{"formula": "Li2Mg3As2Se", "sg": "P4/mmm", "case": "neutral vacancy on the Mg sublattice (6-fold site), periodic cell with 32 atoms", "xc": "PBEsol", "avg. 1NN radial relaxation around the defect (+ outward, − inward) [Å]": 0.135, "maximum atomic displacement in the host lattice [Å]": 0.300}
{"formula": "tetragonal WSi2", "sg": "I4/mmm", "case": "neutral Si vacancy, 27-atom cell", "xc": "PBEsol", "avg. 1NN radial relaxation around the defect (+ outward, − inward) [Å]": -0.014, "maximum atomic displacement in the host lattice [Å]": 0.134}
{"formula": "In5AlP6", "sg": "P-4m2", "case": "neutral P vacancy (site 2 of 3), 24-atom cell", "xc": "PBEsol", "avg. 1NN radial relaxation around the defect (+ outward, − inward) [Å]": -0.243, "maximum atomic displacement in the host lattice [Å]": 0.255}
{"formula": "Zr3Si3N8", "sg": "R3", "case": "neutral N vacancy (next to 1 Si), 28-atom cell", "xc": "PBEsol", "avg. 1NN radial relaxation around the defect (+ outward, − inward) [Å]": -0.093, "maximum atomic displacement in the host lattice [Å]": 0.534}
{"formula": "Sb4SeTe5", "sg": "P1", "case": "neutral Se on the Sb site (site 1 of 4), periodic cell with 30 atoms", "xc": "PBE", "avg. 1NN radial relaxation around the defect (+ outward, − inward) [Å]": 0.011, "maximum atomic displacement in the host lattice [Å]": 0.344}
{"formula": "SrBaF4", "sg": "P4/mmm", "case": "neutral Ba on the Sr site, periodic cell with 24 atoms", "xc": "PBEsol", "avg. 1NN radial relaxation around the defect (+ outward, − inward) [Å]": 0.089, "maximum atomic displacement in the host lattice [Å]": 0.089}
{"formula": "CdZn2O3", "sg": "P6_3mc", "case": "neutral vacancy on the O sublattice (next to 1 Cd and 3 Zn), periodic cell with 36 atoms", "xc": "PBEsol", "avg. 1NN radial relaxation around the defect (+ outward, − inward) [Å]": -0.159, "maximum atomic displacement in the host lattice [Å]": 0.479}
{"formula": "ZnTe", "sg": "P63mc", "case": "neutral Te vacancy (site 2 of 2), 32-atom cell", "xc": "PBEsol", "avg. 1NN radial relaxation around the defect (+ outward, − inward) [Å]": -0.087, "maximum atomic displacement in the host lattice [Å]": 1.202}
{"formula": "Sn2Ge3Si3", "sg": "Pm", "case": "neutral Ge on the Sn site (site 1 of 2), periodic cell with 32 atoms", "xc": "r2SCAN", "avg. 1NN radial relaxation around the defect (+ outward, − inward) [Å]": -0.139, "maximum atomic displacement in the host lattice [Å]": 0.142}
{"formula": "Sn2Si3Ge5", "sg": "Cm", "case": "neutral Ge vacancy (site 5 of 5), 30-atom cell", "xc": "PBEsol", "avg. 1NN radial relaxation around the defect (+ outward, − inward) [Å]": -0.520, "maximum atomic displacement in the host lattice [Å]": 2.168}
{"formula": "In3Ga3Al2N8", "sg": "Cm", "case": "neutral Ga vacancy (site 2 of 3), 32-atom cell", "xc": "PBE", "avg. 1NN radial relaxation around the defect (+ outward, − inward) [Å]": 0.255, "maximum atomic displacement in the host lattice [Å]": 0.288}
{"formula": "GaAl5P6", "sg": "Cm", "case": "neutral Al vacancy (site 2 of 5), 36-atom cell", "xc": "r2SCAN", "avg. 1NN radial relaxation around the defect (+ outward, − inward) [Å]": 0.009, "maximum atomic displacement in the host lattice [Å]": 0.035}